Calculated properties

formula  symmetry  method  result
C28H12F4N4O2S2  #2  r2SCAN+rVV10  me* along a 0.66 m_0; electron effective mass me* at 5° from c 22 m_0
Rh5AuIn4  P4/mmm  r²SCAN  Rh 4d orbital occupancy per atom 8.5; mean energy of the filled rhodium 4d states measured from the Fermi level -2.24 eV; Au 5d orbital occupancy per atom 9.7; mean energy of the filled gold 5d states measured from the Fermi level -3.95 eV; In 5s orbital occupancy per atom 1.0; mean energy of the filled indium 5s states measured from the Fermi level -6.82 eV